{"compound": "In4IrCu", "space_group": "P4/mmm, tetragonal", "method": "HSE06", "remark": "doubtful", "energy of mixing ΔE_mix (reference states: IrIn2 and CuIn2, both in space group Fm-3m) [meV/atom]": -17.33}